{"formula": "PH3/TiO2-terminated tetragonal SrTiO3(001) (clean)", "case": "molecularly adsorbed at 0.83 per nm²", "xc": "r2SCAN+rVV10", "remark": "the real surface's reconstruction is left out", "shortest P-Ti bond length between adsorbate and surface [Å]": 2.67, "maximum adsorption-induced P–H bond length change [Å]": -0.011}